intermetallic Ti₂NbFe₉ (R3̄m, no. 166) was studied in r²SCAN, where its plasma frequency equals 2.81 eV, its root-mean-square Fermi velocity equals 2.70 ×10⁵ m/s, its ρ·λ equals 18.5 ×10⁻¹⁶ Ω m², its lowest free-carrier plasma energy equals 2.43 eV, its maximum plasma frequency equals 2.99 eV and its product of bulk resistivity and mean free path (ρ_0λ) along the optimal axis equals 16.6 ×10⁻¹⁶ Ω m².
Within r²SCAN, Hf2Ti2Nb3 (R-3m) is found to have a plasma frequency of 2.77 eV, a root-mean-square Fermi velocity of 2.10 ×10⁵ m/s, a ρ·λ of 15.1 ×10⁻¹⁶ Ω m², a lowest free-carrier plasma energy of 2.62 eV, a maximum plasma frequency of 3.05 eV and a product of bulk resistivity and mean free path (ρ_0λ) along the optimal axis of 13.0 ×10⁻¹⁶ Ω m².
Within r²SCAN, intermetallic TiCo₅Ga₄ (P4/mmm, no. 123) is found to have a plasma frequency of 3.67 eV, a root-mean-square Fermi velocity of 4.70 ×10⁵ m/s, a ρ·λ of 17.6 ×10⁻¹⁶ Ω m², a lowest free-carrier plasma energy of 0.55 eV, a maximum plasma frequency of 4.48 eV and a product of bulk resistivity and mean free path (ρ_0λ) along the optimal axis of 11.9 ×10⁻¹⁶ Ω m².
intermetallic Ti₅AgZn₄ (P4/mmm, no. 123) was studied in r²SCAN, where its plasma frequency equals 4.09 eV, its root-mean-square Fermi velocity equals 4.35 ×10⁵ m/s, its ρ·λ equals 13.5 ×10⁻¹⁶ Ω m², its lowest free-carrier plasma energy equals 1.62 eV, its maximum plasma frequency equals 4.88 eV and its product of bulk resistivity and mean free path (ρ_0λ) along the optimal axis equals 9.66 ×10⁻¹⁶ Ω m².
Within r²SCAN, intermetallic MgPd₅Al₆ (Cmmm, no. 65) is found to have a plasma frequency of 6.22 eV, a root-mean-square Fermi velocity of 9.43 ×10⁵ m/s, a ρ·λ of 12.5 ×10⁻¹⁶ Ω m², a lowest free-carrier plasma energy of 5.84 eV, a maximum plasma frequency of 6.85 eV and a product of bulk resistivity and mean free path (ρ_0λ) along the optimal axis of 10.6 ×10⁻¹⁶ Ω m².
the lanthanum palladium germanide La₂Pd₆Ge (C2/m, no. 12) was studied in r²SCAN, where its plasma frequency equals 3.32 eV, its root-mean-square Fermi velocity equals 3.82 ×10⁵ m/s, its ρ·λ equals 18.8 ×10⁻¹⁶ Ω m², its lowest free-carrier plasma energy equals 2.95 eV, its maximum plasma frequency equals 3.71 eV and its product of bulk resistivity and mean free path (ρ_0λ) along the optimal axis equals 15.1 ×10⁻¹⁶ Ω m².
Within r²SCAN, YNiAl (P-62m) is found to have a plasma frequency of 4.02 eV, a root-mean-square Fermi velocity of 3.79 ×10⁵ m/s, a ρ·λ of 12.6 ×10⁻¹⁶ Ω m², a lowest free-carrier plasma energy of 3.30 eV, a maximum plasma frequency of 5.16 eV and a product of bulk resistivity and mean free path (ρ_0λ) along the optimal axis of 8.18 ×10⁻¹⁶ Ω m².
Within r²SCAN, the scandium cobalt silicide Sc₂CoSi (Amm2, no. 38) is found to have a plasma frequency of 2.94 eV, a root-mean-square Fermi velocity of 3.11 ×10⁵ m/s, a ρ·λ of 18.9 ×10⁻¹⁶ Ω m², a lowest free-carrier plasma energy of 1.26 eV, a maximum plasma frequency of 4.29 eV and a product of bulk resistivity and mean free path (ρ_0λ) along the optimal axis of 9.83 ×10⁻¹⁶ Ω m².